Calculated properties

Compound; Case; Theory; Remark; Result
pair of neutral Sc and Ta atoms in vacuum; lowest electronic state found, relative to the separate atoms; scalar-relativistic MP2; not checked against measurements; interaction energy (0.9 Å apart) 215.0 eV
pair of neutral F and Mo atoms in vacuum; lowest electronic state found, relative to the separate atoms; scalar-relativistic CCSD(T); not checked against measurements; "interaction energy (0.3 Å apart) 2943.1 eV; interaction energy (0.35 Å apart) 1999.9 eV; interaction energy (0.4 Å apart) 1413.5 eV; interaction energy (0.45 Å apart) 1031.7 eV; interaction energy (0.5 Å apart) 767.7 eV; interaction energy (0.6 Å apart) 425.2 eV"
pair of neutral N and Ge atoms in vacuum; lowest electronic state found, relative to the separate atoms; scalar-relativistic ωB97M-V; not checked against measurements; interaction energy (1.5 Å apart) -2.811 eV
pair of neutral Cr and Re atoms in vacuum; lowest electronic state found, relative to the separate atoms; scalar-relativistic CCSD(T); "not checked against measurements; lacks spin-orbit coupling, which matters here"; "interaction energy (1.1 Å apart) 71.62 eV; interaction energy (1.2 Å apart) 40.34 eV; interaction energy (1.3 Å apart) 21.65 eV; interaction energy (1.4 Å apart) 10.77 eV; interaction energy (1.5 Å apart) 4.723 eV; interaction energy (1.8 Å apart) -0.529 eV"
an isolated pair of neutral Tc and Ag atoms; lowest electronic state found, relative to the separate atoms; scalar-relativistic PBE0; not checked against measurements; "interaction energy (0.8 Å apart) 562.1 eV; interaction energy (0.9 Å apart) 334.0 eV; interaction energy (1 Å apart) 205.1 eV; interaction energy (1.1 Å apart) 129.3 eV; interaction energy (1.2 Å apart) 83.18 eV; interaction energy (1.3 Å apart) 54.20 eV"
an isolated pair of neutral Al and Bi atoms; lowest electronic state found, relative to the separate atoms; scalar-relativistic MP2; "not checked against measurements; lacks spin-orbit coupling, which matters here"; "interaction energy (1 Å apart) 137.8 eV; interaction energy (1.1 Å apart) 89.18 eV; interaction energy (1.2 Å apart) 58.84 eV; interaction energy (1.3 Å apart) 39.30 eV; interaction energy (1.4 Å apart) 26.31 eV; interaction energy (1.5 Å apart) 17.44 eV"
pair of neutral Be and Cr atoms in vacuum; lowest electronic state found, relative to the separate atoms; scalar-relativistic PBE0; not checked against measurements; interaction energy (2.2 Å apart) -0.636 eV
an isolated pair of neutral K and La atoms; lowest electronic state found, relative to the separate atoms; scalar-relativistic ωB97M-V; not checked against measurements; "interaction energy (0.6 Å apart) 1021.7 eV; interaction energy (0.7 Å apart) 612.7 eV; interaction energy (0.8 Å apart) 393.6 eV; interaction energy (0.9 Å apart) 265.0 eV; interaction energy (1 Å apart) 182.2 eV; interaction energy (1.1 Å apart) 124.4 eV"